DD-r2SCAN predicts that a Ga_Ge-V_Ge pair in Ge (most stable geometry for each charge state) (remark: the spin is unsure) has a transition level ε(0/1-) measured from the VBM of 0.11 eV, a pressure coefficient of the (0/-1) transition level relative to the valence band maximum of -2 meV/GPa and a d(E_C − E_T)/dp, 0/-1 level of 50 meV/GPa.

ωB97M-V//ωB97X-D3(BJ) gives gaseous Fe(NO)2 (name: dinitrosyliron) (remark: spin-contaminated) a contribution of nitrogen 2p atomic orbitals to the molecular orbital that loses an electron on vertical ionization of 58 %, a contribution of oxygen 2p atomic orbitals to the molecular orbital that loses an electron on vertical ionization of 38 % and a √⟨r²⟩ of the orbital emptied upon vertical ionization of 2.4 Å.